Calculated properties

Task: estimate the DFT-r2SCAN result for Sr3ErCrO6 (space group R-3c).
Answer: volume 14.0 Å³/atom

Task: estimate the DFT-r2SCAN result for PaPd2Bi (space group Fm-3m, #225).
Answer: volume 20.9 Å³/atom

Q: What does DFT-r2SCAN give for Pa2C2BrCl (space group P4mm, #99)?
A: The volume is 19.9 Å³/atom.

Q: What does DFT-r2SCAN give for defect chalcopyrite ZnGa2S4 (space group I-4, #82)?
A: The volume is 20.9 Å³/atom.